1. Pb6HgSe3Te4 (R3m): DFT (r2SCAN) atomic volume 41 Å^3/atom